Simulation summary

compound, symmetry, system, method, remark, result
"cubic TaN(100), bare before modification, with each of 7.8 N per nm² replaced by 3 F", -, 0.77 nm² cell, r2SCAN+rVV10, "a rebuilt layer, which a real surface needn't reach; r2SCAN+rVV10's magnetism here may be an artefact; the slab may be too thin; the starting surface has a lower form", number of broken back bonds per cell 10
amorphous SiO2 with 4.1 OH per nm², -, "WF6 adsorbed on a full inhibitor layer of acetic acid (bound by AcOH + OH* → C2H3O2* + H2O; 3.4 per nm²), less one molecule per cell,, 1.45 nm² cell, gas at 10 Pa", transition-state theory on r2SCAN+rVV10, not checked against measurements; one patch of a glass that a learned potential made; the slab has a lower form; with estimated vibrations, "log10 of the equilibrium fractional coverage by the intact molecule at 400 °C, ignoring reactions -9.5"
gas-phase electron-impact dissociative ionization e + IrCl(CO)₃ → IrCl(CO)₂⁺ + CO + 2e, -, -, ωB97M-V//ωB97X-D3(BJ), not checked against measurements, minimum energy thermochemically required for the reaction at 0 K 10.72 eV
MoO2Cl adsorbed on Mo(111), -, -, optB88-vdW//rev-vdW-DF2, the same calculation in rev-vdW-DF2 missed its lab check, Ead (negative = bound) -6.85 eV; formation energy w.r.t. Mo(s) + HCl(g) + H₂O(g) + H₂(g) -5.39 eV
the reaction AlH3(N(CH3)3)* → AlH2(N(CH3)3)* + H* on Al/Sc-terminated Al3Sc(111) precovered with 16.4 Al per nm², -, 1.16 nm² cell, optB88-vdW//rev-vdW-DF2, "the same calculation in rev-vdW-DF2 missed its lab check on clean surfaces' barriers; the barrier may be too high, as the path starts above the reactants' lowest state; the surface itself rearranges", energy of the activated complex relative to the reactant in the gas phase -0.76 eV
monoclinic ZrO2, P21/c, "interstitial H next to interstitial O, charge 0, spin 1/2, about C1 symmetry, nucleus: Zr with 8 O at 2.06 to 2.31 Å, 2.2 Å from the atom with the most spin", PBEsol on HSE06 geometries, this charge is never the stable one, CQ(⁹¹Zr) 19.4 MHz; integrated spin magnetization in the atom's Voronoi volume -0.005 electrons
a-InGaZnO (In:Ga:Zn = 2:2:1), -, "O atom (neighbours Ga at 1.91 Å (which has 5 O), Ga at 1.91 Å (5 O), In at 2.08 Å (5 O); 2.5 Å from the defect) at interstitial H (charge -1; as H on metal; nearest metals Ga at 1.6 Å, In at 1.9 Å, Ga at 2.7 Å, Zn at 3.1 Å and Ga at 3.2 Å)", HSE06 ΔSCF on r2SCAN geometries, "not checked against measurements; a learned potential made the glass; usually not the lowest form at this charge; without the cell's charged background, about 0.2 eV higher per unit of positive charge", O 1s core-level binding energy shift relative to the O average in the defect-free film -0.65 eV
reaction Ru(acac)2* + O* → Ru(acac)* + CH3C(O)2CHC(CH3)O* on Ru(0001), -, acac: acetylacetonate, harmonic transition-state theory on r2SCAN+rVV10//rev-vdW-DF2, "the same calculation in rev-vdW-DF2 missed its lab check on barriers; only an estimate, as no saddle converged", "log10 k_fwd (s⁻¹ per site, unit coverages) at 200 °C -18.0; log10 k_fwd (s⁻¹ per site, unit coverages) at 300 °C -11.8; log10 k_fwd (s⁻¹ per site, unit coverages) at 400 °C -7.5; log10 of the site-normalized backward rate constant in s⁻¹ at unit coverages, 300 °C -0.2"
CH₃CH(C)OH* → CH₃CHC* + OH* on Co(0001), -, -, harmonic transition-state theory on rev-vdW-DF2, this method missed its lab check on barriers, "log10 k_fwd (s⁻¹) at 200 °C 6.8; log10 k_fwd (s⁻¹) at 300 °C 8.0; log10 k_fwd (s⁻¹) at 400 °C 8.8; log10 of the site-normalized backward rate constant in s⁻¹ at unit coverages, 300 °C 1.3"
CuAu-I ordered In₀.₅Ga₀.₅As, -, "Sn_In, In and Ga in alternate (001) planes (the real alloy is mostly random), charge +1, atom: Ga with 4 As at 2.47 to 2.52 Å, 4.2 Å from the defect", HSE06 ΔSCF on r2SCAN geometries, "such values missed their lab check, which had only other elements; one k-point can split like atoms by about 0.3 eV", Ga 2p BE shift vs. pristine crystal 0.25 eV
phosphorus-containing Σ = 3 (112)[1-10] symmetrical tilt boundary in face-centred cubic Ir, -, "interstitial, 5.52 solute atoms per nm²", r2SCAN + Landauer transport, this method missed its lab check on pure metals' clean boundaries; the solute changed the boundary's structure; may not be converged, solute contribution to the specific grain boundary resistance 0.098 fΩ m²; AR 0.673 fΩ m²; electron reflection coefficient R (mean) 57.3 %; G/A (Landauer) 0.8524 ×10¹⁵ S/m²
a-InGaZnO (In:Ga:Zn = 3:1:1), -, "Zn atom (bonded to 4 O; to 5 O without the defect; 2.21 Å from the defect) at an O vacancy (charge +2; the missing O was bonded to 1 In and 3 Zn; nearest metals Zn at 2.2 Å, Zn at 2.6 Å, In at 2.7 Å, Zn at 2.7 Å and Zn at 3.3 Å)", LAK on r2SCAN geometries, such values missed their lab check; a learned potential made the glass, ⁶⁷Zn NMR quadrupolar coupling parameter C_Q 32.2 MHz